{"formula": "α-cristobalite SiO2(101) with 4.9 single silanols per nm²", "case": "band of the rock of CH3 bonded to Si (mixed with the antisymmetric Si-C stretch of CH3 bonded to Si; the 2nd highest in wavenumber of 3 such; 2 modes per cell) at the reacting site before the step O-SiMe3* + Al2Me6 → O-Al2Me5* + SiMe4 (earlier: SiMe3(NMe2) binds at O-H and loses NMe2 as HNMe2), 1.6 nm² cell", "xc": "rev-vdW-DF2", "remark": "such values missed their lab check in r2SCAN+rVV10", "harmonic wavenumber (intensity-weighted mean) [cm-1]": 749}
{"formula": "SiO2 layer on the 4H-SiC(11-20) surface", "case": "Si atom (bonded to 2 O at 1.65 to 1.66 Å, 1 C at 1.89 Å and 1 Si at 2.33 Å; 1.6 Å from the defect's centre; 0.7 Å into the amorphous SiO2 from the interface) at an O vacancy (charge 0; 2.0 Å into the amorphous SiO2 from the interface) in a stack", "xc": "HSE06", "remark": "one small model of the interface", "intrinsic-atomic-orbital (IAO) charge of Si (ground state) [e]": 1.13}
{"formula": "HO2⁻ cleavage of the Si–N bond in SiH(OH)2–NHSiH3 (Si3N4 cluster model) in aqueous solution, without O–O bond scission", "case": "associative attack at 1 molar etchant, with 3 more water molecules included explicitly", "xc": "PBE0-D3(BJ)/SMD//B3LYP-D4", "remark": "this method missed its lab check; ωB97M-V's Si-N barriers are far below those from measured etch rates", "Gibbs energy barrier at 25 °C (largest rise from the reactants or any minimum reached first) [kJ/mol]": 39.9, "log10 of the Eyring rate per bond in s⁻¹ (25 °C, 1 mol/L of etchant)": 5.8}
{"formula": "additional Br atom in a-W2N", "case": "averaged over cells, excluding ZPE", "xc": "PBEsol on rescaled r2SCAN geometries", "remark": "not checked against measurements; the glass itself settled at a site, which makes this unsure; a most stable site has a host atom moved to another place, and a lower one may have been missed; a site's energy may be too low, if the glass itself settled; a learned potential made the glass", "solution energy at the most stable site (per atom, from Br2 gas) [eV]": 0.67}
{"formula": "pristine (001) facet of C54-type TiSi2", "case": "C atom (bonded to H, 2 C and Ru; one of 3 alike) of intact adsorbed RuCp2, adsorbate coverage of 0.64 per nm²", "xc": "RPBE ΔSCF on r2SCAN+rVV10 geometries", "remark": "its lab check passed, but had no case like this; the thin slab distorts; the surface is metastable, as it has a lower form; partly dissociated, with a bond stretched by over 18%; a bond of the surface opens", "core-level C 1s binding energy (from the Fermi level, calibrated to one measured line) [eV]": 284.19}
{"formula": "BaTiO3–BaSnO3 perovskite superlattice with (110) orientation", "case": "(1/1) cation-plane superlattice, fully relaxed to zero stress, SG P4mm, pseudocubic setting a ≤ b, single-domain, 0 K, constant strain", "xc": "LDA", "remark": "the same calculation in r2SCAN+rVV10 missed its lab check", "mean static permittivity": 27.3, "static permittivity normal to the layers": 29.9, "static permittivity along a": 29.9, "static permittivity along b": 29.9, "static permittivity along c": 22.3}
{"formula": "molybdenum-doped 2H-WS2 (P63/mmc) at a doping level of 7.7×10²⁰ atoms/cm³ (4.17% W-site substitution)", "case": "ordered uncharged dopants in a bulk layered crystal, r2SCAN+rVV10-optimized lattice of the undoped material, spin-orbit effects ignored", "xc": "TASK on r2SCAN+rVV10 geometries", "remark": "not checked against measurements", "band velocity relative to the undoped band's (corrected for the array's band folding, conduction band, at the level that one electron per dopant would reach)": 1, "spectral weight kept by the unfolded band (conduction band, at the level that one electron per dopant would reach) [%]": 84, "share of the band on Mo (conduction band, at the level that one electron per dopant would reach) [%]": 5.3, "share of the band on the replaced atom before doping (conduction band, at the level that one electron per dopant would reach) [%]": 3.1}
{"formula": "HfO2", "sg": "Pca21", "case": "N on O's site next to Zr on Hf's site, charge +3, at a 3-fold site of O, C1 symmetry, local vibrational mode: the highest of 2, mainly a stretch of O-N", "xc": "r2SCAN", "remark": "its lab check passed, but had no case like this", "isotope shift of the harmonic wavenumber (¹⁵N in place of ¹⁴N at the defect's N) [cm-1]": -19.3, "isotope shift of the harmonic wavenumber (¹⁸O in place of ¹⁶O at an O 1.45 Å from the defect's N) [cm-1]": -13.6}
{"formula": "a single Ta adatom on Rh(111) under 1.5% of biaxial compression", "xc": "PBEsol", "distance to the nearest Rh atom (at its lowest site) [Å]": 2.32, "height above the clean surface's outermost atom (at its lowest site) [Å]": 1.78, "Bader charge (at its lowest site) [e]": 1.04, "magnitude of its Hirshfeld spin moment (at its lowest site) [μB]": 0.00, "energy in the hcp hollow less that in the fcc hollow [eV]": -0.196}
{"formula": "Si–O bond cleavage by H2O in the aluminum silicate cluster Si(OH)3-OAl(OH)2(H2O) in aqueous solution", "case": "associative route in pure H₂O, 3 explicit waters in addition to the reactants", "xc": "LC-ωPBE-D3(BJ)/SMD//B3LYP-D4", "remark": "this method missed its lab check; includes the metal's uptake of water; the metal may hold too few waters; forms with a further bridge, which can be much lower, were left out", "Gibbs energy of the second transition state relative to the separated reactants (H transfer, 25 °C) [kJ/mol]": 50.6}
{"formula": "gas-phase reaction SiH2Cl2 + CH3C(O)OH → SiH2ClOC(CH3)(O) + HCl", "xc": "ωB97X-D3(BJ)", "Si-O distance (new bond in the first product) [Å]": 1.69, "Si-O Mayer bond order (new bond in the first product)": 1.10, "Hirshfeld charge on the Si in the first product [e]": 0.41, "H-Cl distance (new bond in the second product) [Å]": 1.28, "H-Cl Mayer bond order (new bond in the second product)": 0.99}
{"formula": "aqueous Ge-O scission with H3PO4 as the etching species (Ge(SiH3)3-OH cluster for SiGe)", "case": "extra explicit H2O: 3, etchant: 1 mol/L, pathway: direct, no adduct", "xc": "LC-ωPBE-D3(BJ)/SMD//B3LYP-D4", "remark": "this method missed its lab check", "Gibbs energy of the reactant complex relative to the separated reactants (25 °C) [kJ/mol]": 13.1, "Gibbs energy of the transition state relative to the separated reactants (Ge-O forms, Ge-O breaks and 2 H transfers, 25 °C) [kJ/mol]": 45.9, "Gibbs energy of the product complex relative to the separated reactants (25 °C) [kJ/mol]": -5.9}
{"formula": "PH3 adsorbed on fluorinated wurtzite ZnO(0001), with 5.6 bridging F per nm²", "case": "coverage 0.92 per nm², intact", "xc": "r2SCAN+rVV10", "remark": "the slab has an unscreened polarization field; a bond of the surface opens", "net Bader charge on the adsorbate [e]": 0.21, "vacuum level shift on adsorption [eV]": -0.67}
{"formula": "atomic nitrogen on Ru(10-11)", "case": "nitrogen overlayer of 10.6 atoms/nm² (7 per cell), most loosely bound atom at its most stable binding site, others left adsorbed", "xc": "rev-vdW-DF2", "remark": "metastable, as a structure with two adatoms bonded lies lower", "height of N above the clean surface's top atoms [Å]": 0.86, "distance from N to the nearest Ru [Å]": 1.99, "distance from N to the nearest other N of the layer [Å]": 2.86, "Bader charge of N [e]": -0.79}
{"formula": "a 6-atom Ta cluster on bare GaN(10-10)", "case": "lowest form found, unreacted with the surface", "xc": "HSE06+D3(BJ)//r2SCAN+rVV10", "remark": "the same calculation in r2SCAN+rVV10 missed its lab check; the intact adatom is only metastable; a larger cell may hold a lower, longer shape; rests on an intact structure that is metastable against reacting with the surface; the flat form isn't level", "binding energy per atom against isolated adatoms (positive if bound) [eV]": 0.51}
{"formula": "perfect crystal of fcc Cu", "case": "T = 0 K, uniaxial strain along the (553) normal, lateral lattice fixed and shear held at zero, smallest cell, slip excluded", "xc": "r2SCAN", "remark": "not checked against measurements", "ideal tensile strength (the highest normal stress) [GPa]": 23.6}
{"formula": "the reaction CH2CCH* → CHCCH* + H* on N/Ti-terminated TiN(100)", "xc": "harmonic transition-state theory on rev-vdW-DF2", "remark": "this method missed its lab check on barriers", "log10 of the forward rate constant in s⁻¹ (200 °C)": -5.9, "log10 of the forward rate constant in s⁻¹ (300 °C)": -2.6, "log10 of the forward rate constant in s⁻¹ (400 °C)": -0.3, "log10 of the backward rate constant in s⁻¹ (300 °C, per site at unit coverages)": 7.7}
{"formula": "HCHO* → CH2* + O* on Mo(110) precovered with 4.5 N(CH3)2/nm²", "case": "surface cell area 1.12 nm²", "xc": "optB88-vdW//rev-vdW-DF2", "remark": "not checked against measurements; the layer rearranges into a higher form than its reference, and a lower one may exist", "reaction energy (each species adsorbed separately) [eV]": -1.58}
{"formula": "4H-CSi", "case": "Ti_Si-N_C, 4H polytype, charge 0, spin 1/2, on the hexagonal site of C and the quasi-cubic site of Si, about Cs symmetry, nucleus: Si with 4 C at 1.85 to 1.91 Å, 3.22 Å from the atom with the most spin", "xc": "r2SCAN on HSE06 geometries", "net spin on the atom (in its Voronoi cell) [electrons]": 0.014}
{"formula": "MoSi2(110) surface step MoO2Br(a) → MoO2(a) + Br(a) (tetragonal phase, Mo/Si-terminated)", "xc": "r2SCAN+rVV10//rev-vdW-DF2", "remark": "this method puts whole depositions too far uphill", "reaction energy (each species adsorbed separately) [eV]": 0.08}
{"formula": "tetragonal O3SrTi", "case": "Os_Ti, charge -1, spin 1/2, about C4h symmetry, nucleus: O with 1 Ti at 1.90 Å, 1 Os at 1.99 Å and 2 Sr at 2.70 Å, 1.99 Å from the atom with the most spin, mean of 4 alike", "xc": "HSE06", "remark": "some of the distortion may be the host's own", "principal ¹⁷O hyperfine value (smallest in size) [MHz]": 3.73, "principal ¹⁷O hyperfine value (middle in size) [MHz]": 8.01, "principal ¹⁷O hyperfine value (largest in size) [MHz]": -14.4, "core-polarization part of the isotropic ¹⁷O hyperfine coupling [MHz]": 5.90}
{"formula": "reaction of adsorbed Si2H6 with adsorbed Br to form adsorbed SiH3SiH2 and HBr on the Si-terminated (210) surface of HfSi (lattice constants b < c < a)", "xc": "optB88-vdW//rev-vdW-DF2", "remark": "not checked against measurements; an adsorbate has partly split", "reaction energy (each species adsorbed separately) [eV]": 1.36}
{"formula": "β-Si3N4(0001) with 6.0 NH2 and 6.0 NH per nm²", "case": "etch step (*N)2(*NH)Si(CH3) + H2O(g) → (*N)2(*NH)Si(OH) + CH4(g) (H2O replacing CH3), 1.50 nm² cell", "xc": "HSE06-D3(BJ)//r2SCAN+rVV10 with a ωB97M-V cluster correction", "remark": "r2SCAN+rVV10 missed its lab check on barriers; a lower path may exist; the saddle may be that of another motion", "activation barrier (from the adsorbed state) [eV]": 3.29, "transition-state energy (relative to the separated reactants) [eV]": 2.81, "reverse barrier (from the adsorbed products) [eV]": 4.50}
{"formula": "cadmoselite (CdSe)", "case": "vanadium atom occupying a Cd lattice site", "xc": "r2SCAN+rVV10 with HSE06 band edges", "remark": "such peaks were too low in GaN; this method missed its lab check on levels", "emission peak if radiative (hole capture at charge 0) [eV]": 1.14}
{"formula": "initially bare MgO(100), with O replaced by 2 F at 2.8 per nm²", "case": "recoil ejection of MgF4 from the surface, kick along the outward normal to the group MgF4 as a whole with ligands that it shared with its neighbours, which has 4 F-Mg bonds to the surface and whose Mg is outermost, 1.41 nm² cell at 0 K", "xc": "r2SCAN", "remark": "not checked against measurements", "frozen-atom removal energy (to take neutral MgF4 far away with every atom frozen) [eV]": 16.51}
{"formula": "In-Ga-Zn oxide (amorphous, 2:3:1 metal atomic ratio)", "case": "O atom (bonded to 2 In and 1 Ga at 1.90 to 2.10 Å), quenched structure 4, no defects", "xc": "HSE06 on r2SCAN geometries", "remark": "such values missed their lab check; a learned potential made the glass", "quadrupole coupling C_Q of ¹⁷O [MHz]": 6.48}
{"formula": "CH2C* dissociation into CH2* and C* on the Si/Ti-terminated Ti5Si3(0001) surface", "xc": "harmonic transition-state theory on RPBE//rev-vdW-DF2", "remark": "the program warned about an electronic state; an adsorbed atom has sunk below the surface", "log10 of the forward rate constant in s⁻¹ (200 °C)": 12.5, "log10 of the forward rate constant in s⁻¹ (300 °C)": 12.7, "log10 of the forward rate constant in s⁻¹ (400 °C)": 12.8, "log10 of the backward rate constant in s⁻¹ (300 °C, per site at unit coverages)": -11.3}
{"formula": "wurtzite-phase Al0.67Sc0.33N(0001) layer between two platinum (111) contacts held at the same potential", "case": "8 cation planes thick, ordered alloy with zigzag chains of the rarer cation, fcc Pt strained to fit the film, abrupt single-domain model, with Nb in place of the metal of the electrode's first plane at its top interface, at the top electrode", "xc": "RPBE on r2SCAN+rVV10 geometries", "remark": "the same calculation in r2SCAN+rVV10 missed its lab check; an electrode reconstructed; includes any change in the interface's bonding", "change in the electron barrier on polarization switching (pointing away from the electrode minus toward it) [eV]": -0.78}
{"formula": "amorphous In-Ga oxide (In:Ga = 1:5)", "case": "O atom (of a hydroxyl; neighbours Ga at 1.90 Å (which has 4 O), Ga at 2.06 Å (5 O); H at 0.977 Å; 0.98 Å from the defect) at interstitial H (charge +1; as a hydroxyl; nearest metals Ga at 2.4 Å, Ga at 2.6 Å, Ga at 2.9 Å, Ga at 2.9 Å and In at 3.1 Å)", "xc": "r2SCAN with a full core hole", "remark": "such values missed their lab check; a learned potential made the glass; includes a lasting rearrangement of the glass", "shift of the onset of the O K-edge absorption (relative to the same atom without the defect) [eV]": 2.16, "shift of the centroid of the O K-edge absorption (relative to the same atom without the defect) [eV]": 1.23}
{"formula": "Zr(NEtMe)4 adsorbed on bare Pd(111)", "case": "non-dissociative adsorption, θ = 0.61 nm⁻²", "xc": "rev-vdW-DF2", "shortest bond from adsorbate Zr to surface Pd [Å]": 2.80}
{"formula": "aqueous SiH2(OH)-Ge(SiH3)3 + HF2⁻ reaction (Si–Ge cleavage, SiGe cluster model)", "case": "associative attack at 1 molar etchant, with 3 more water molecules included explicitly", "xc": "ωB97M-V/SMD//B3LYP-D4", "remark": "this method missed its lab check; rough, as its top isn't a saddle; ωB97M-V's barriers for Ge and SiGe are far above those from measured etch rates", "Gibbs energy barrier at 25 °C (largest rise from the reactants or any minimum reached first) [kJ/mol]": 35.4, "log10 of the Eyring rate per bond in s⁻¹ (25 °C, 1 mol/L of etchant)": 6.6, "log10 of the second-order Eyring rate constant per bond in L mol⁻¹ s⁻¹ (25 °C, dilute limit)": 6.6}
{"formula": "amorphous gallium zinc oxide with an atomic Ga:Zn ratio of 1:5", "case": "O atom (bonded to 1 Ga and 3 Zn; 2.57 Å from the defect) at an O vacancy with one H 2.5 Å away (charge -1; as H on metal; the missing O was bonded to 1 Ga and 3 Zn; the metals nearest to the vacant site are Ga at 1.6 Å, Zn at 1.6 Å, Zn at 1.7 Å, Zn at 2.5 Å and Ga at 3.2 Å)", "xc": "HSE06 on r2SCAN geometries", "remark": "such values missed their lab check; a learned potential made the glass; metals trap two of the electrons, and in HSE06 such forms are almost never as stable as charge +1", "quadrupole coupling C_Q of ¹⁷O [MHz]": 4.68}